With r2SCAN+D4, we obtain for BaCu2O3 in Cmmm a density of states within about 0.4 eV of the Fermi level of 0.300 states/eV per atom.
Calculations on a 2D slab of Co3NiO8 in R-3m (2 layers) with r²SCAN yield a work function of 8.10 eV.
Calculations on a neutral O interstitial in YRhPtSi2 in I-4m2 (25-atom cell, from the pure elements) with SevenNet-l3i5 (machine-learned potential) yield a defect formation energy of -1.91 eV.
With WC, we obtain for a slab model of the (001) surface of Au5Ag6Ga (about 12 Å thick ({110} on the underlying tetragonal axes), with Cd for the outermost Ag) a work function of 4.04 eV.
Calculations on a trigonal K2SiH6(11-20) slab (7.9 Å film) with HSE06 yield a distance between the film's outermost nuclei of 7.496 Å and a shortest distance between two atoms of 1.549 Å.
Calculations on Ti2Co2In in P4/mbm with r²SCAN yield a volume of 14.4 Å³/atom.
With r²SCAN, we obtain for a neutral vacancy on the silver sublattice (V_Ag) (site 6 of 6) in Pt5Ag6 in Cm (33-atom cell, Ag-rich) a defect formation energy of 0.85 eV.
Calculations on a manganese-for-cadmium substitution (Mn_Cd) in chalcopyrite CdSnAs2 (1 in 8) with PBEsol yield a substitution energy of 0.79 eV.
Calculations on a Ca3Zn2Ge4(010) slab in C2/m (6.3 Å film) with HISS yield a calculated band gap of 0.00 eV.
Calculations on Pd substituting for Cu (site 3 of 3) in Sr2Cu4Ga3Sn in P-4m2 (12.5% Pd) with r²SCAN yield a density of states within about 0.4 eV of the Fermi level of 0.433 states/eV per atom.
With HSE06+D3(BJ), we obtain for a bismuth-for-tellurium substitution (Bi_Te) (site 1 of 4) in ordered ZrTa0.5Nb0.5Te4 in P-3m1 (1 in 24) a density of states within about 0.4 eV of the Fermi level of 0.397 states/eV per atom.
Calculations on F substituting for O (site 4 of 4) in YLuTa2O8 in C2 (6.25% F) with PBE0@PBE yield a calculated widest gap near the Fermi level of 4.374 eV, a calculated gap between filled and empty levels of 2.110 eV, a net spin moment of the cell of 1 μB and a largest spin moment on one atom of 0.573 μB.
Calculations on an In2Te(0001) slab in P-3m1 (22.1 Å film) with r²SCAN yield a density of states within about 0.2 eV of the Fermi level of 0.297 states/eV per atom.
Calculations on Al5P2AsSb2 in Imm2 with PBEsol yield a hole mass (harmonic mean over directions) of 0.316 m_e, a shear modulus (Hill average) of 36.63 GPa, a Young's modulus (Hill average) of 93.18 GPa, a Poisson's ratio (Hill average) of 0.272 and a Vickers hardness (empirical estimate) of 5.531 GPa.
Calculations on a neutral oxygen interstitial (O_i) in LiLuS2 in R-3m (28-atom cell) with B3PW91 yield a calculated widest gap near the Fermi level of 3.443 eV and a calculated gap between filled and empty levels of 3.443 eV.
With WC, we obtain for a neutral vacancy on the antimony sublattice (V_Sb) (next to 5 La and 1 Y) in La3YSb4 in Cmmm (32-atom cell) a density of states within about 0.4 eV of the Fermi level of 0.316 states/eV per atom.
Calculations on a 2D slab of ordered ReS0.5Se1.5 in P-1 (1 layer) with rVV10 yield an energy of formation of -0.32 eV/atom.
Calculations on Cs3MnI5 in I4/mcm with r²SCAN yield a lattice constant a of 10.29 Å and a lattice constant c of 16.63 Å.
Calculations on an yttrium-for-hafnium substitution (Y_Hf) in HfZrTiTe6 in P3m1 (1 in 4) with r2SCAN+D3(BJ) yield a lattice constant a of 3.941 Å, a lattice constant c of 19.91 Å, a mean distance from the doped site to its 6 nearest neighbours of 2.978 Å and a change in volume per atom of 1.231 %.
With HSE06, we obtain for La3V2N6 in I4/mmm a calculated band gap of 0.00 eV.
With HSE06, we obtain for a PdNiIn3(11-20) slab in P-3m1 (8.9 Å film) (remark: doubtful: it includes the strain energy of another functional's geometry) a surface energy of 0.97 J/m2.
Calculations on V2NbGa2 in P4/mbm with MVS yield a calculated band gap of 0.00 eV.
Calculations on a Hf3Ti3Ge2Si(10-10) slab in P-62m (18.1 Å film) with optB86b-vdW yield a density of states within about 0.2 eV of the Fermi level of 0.769 states/eV per atom.
Calculations on a neutral Ta interstitial in Cs2TaBr6 in Fm-3m (36-atom cell, from the pure elements) with rev-vdW-DF2 (remark: doubtful: it includes the strain energy of another functional's geometry) yield a defect formation energy of 3.05 eV.
With HSE06, we obtain for an AgAl(0001) slab in P63/m (9.4 Å film) a calculated band gap of 0.00 eV.
With r²SCAN, we obtain for Fe16IrAu in C2/m (remark: doubtful: it includes the strain energy of another functional's geometry) an energy of formation of 0.00 eV/atom.
Calculations on ScRuGa5 in P4/mmm with PBEsol yield a density of states within about 0.4 eV of the Fermi level of 0.367 states/eV per atom.
Calculations on a sheet of Sn4GeSSe9 in Cm (1 layer) with r2SCAN+D3(BJ)+SOC (remark: doubtful: it includes the strain energy of another functional's geometry) yield an energy of formation of -0.31 eV/atom.
With optB88-vdW, we obtain for a CsMnInCl6(11-20) slab in P312 (9.8 Å film) (remark: doubtful: it includes the strain energy of another functional's geometry) a surface energy of 0.32 J/m2.
Calculations on Sn2Ge7C3 in Cm with SOGGA11 yield a density of states within about 0.4 eV of the Fermi level of 0.113 states/eV per atom.
Calculations on an IrRh3(110) slab in Pmmm (6.6 Å film) with SevenNet-0 (machine-learned potential) yield a surface energy of 1.93 J/m2.
Calculations on a lutetium-for-scandium substitution (Lu_Sc) in ScO2 in C2/m (1 in 8) with r²SCAN yield a lattice constant a of 6.589 Å, a lattice constant b of 3.396 Å, a lattice constant c of 5.787 Å, a mean distance from the doped site to its 7 nearest neighbours of 2.239 Å and a change in volume per atom of 1.867 %.